Computed values

[r2SCAN meta-GGA] V4AlC4 (I4/m): net spin moment = 0.00 μ_B/atom
[r2SCAN+rVV10] ZnGaPO (Pna2_1): net spin moment = 0.00 μ_B/atom
[HSE06 hybrid DFT] Na2WS4 (Fd-3m): net spin moment = 0.00 μ_B/atom
[r2SCAN meta-GGA] Mg2FeCoGe2 (P-4m2): net spin moment = 0.00 μ_B/atom
[r2SCAN+rVV10] PdZrF8 (Cccm): net spin moment = 0.00 μ_B/atom
[r2SCAN+rVV10] Nb2SeS2 (P-3m1): net spin moment = 0.00 μ_B/atom
[r2SCANh] BaMn2O4 (I4_1/a): net spin moment = 0.00 μ_B/atom
[r2SCAN meta-GGA] Sr5GeP2 (Pnma): net spin moment = 0.00 μ_B/atom
[r2SCAN meta-GGA] In2SbSe5 (C2/m): net spin moment = 0.00 μ_B/atom
[r2SCAN meta-GGA] Mn2Be17 (R-3m): net spin moment = 0.28 μ_B/atom
[r2SCAN+rVV10] MgPdInSb3 (P3m1): net spin moment = 0.00 μ_B/atom
[r2SCAN meta-GGA] La5RuPb3 (P6_3/mcm) (remark: the magnetic order is undecided): net spin moment = 0.05 μ_B/atom
[r2SCAN+rVV10] PbYbSnTe3 (P3m1): net spin moment = 0.00 μ_B/atom
[r2SCAN+rVV10] InSiPS2 (Cc): net spin moment = 0.00 μ_B/atom
[r2SCAN+U] CsFe3V2O10 (R3): net spin moment = 0.00 μ_B/atom
[r2SCAN+rVV10] TiSbTe4 (P3): net spin moment = 0.00 μ_B/atom
[r2SCAN meta-GGA] BaNi2P2 (I4/mmm): net spin moment = 0.00 μ_B/atom
[r2SCAN+rVV10] SrAu4S3 (R-3c): net spin moment = 0.00 μ_B/atom
[r2SCAN meta-GGA] Ti5Fe2GeC5 (P4/mmm): net spin moment = 0.00 μ_B/atom
[r2SCAN meta-GGA] V3PtC2 (P6_3/mmc): net spin moment = 0.00 μ_B/atom
[r2SCAN meta-GGA] ZrMoO5 (P21/c): net spin moment = 0.00 μ_B/atom
[r2SCAN+rVV10] In2SiS5 (P21/c): net spin moment = 0.00 μ_B/atom
[r2SCAN meta-GGA] LaTi4Pd2 (I4_1/amd): net spin moment = 0.00 μ_B/atom
[r2SCAN meta-GGA] MnAl2 (Immm): net spin moment = 0.00 μ_B/atom
[r2SCAN meta-GGA] NaTaWN4 (P-1): net spin moment = 0.00 μ_B/atom
[r2SCAN+U+rVV10] BiNi3O6 (Pc) (remark: the magnetic order is undecided): net spin moment = 0.10 μ_B/atom
[r2SCAN+U] Y3NiO6 (P2/m): net spin moment = 0.00 μ_B/atom
[r2SCAN meta-GGA] Cr2W2O9 (P2_1/c): net spin moment = 0.00 μ_B/atom
[r2SCAN meta-GGA] W2Tc2H3 (Pbam): net spin moment = 0.00 μ_B/atom
[r2SCAN meta-GGA] Ba3YN3 (P2_1/c): net spin moment = 0.00 μ_B/atom
[r2SCAN+rVV10] CdIn2SnSb4 (P2221): net spin moment = 0.00 μ_B/atom
[r2SCAN+U+rVV10] monoclinic wolframite-type CuWO4 (P2/c): net spin moment = 0.00 μ_B/atom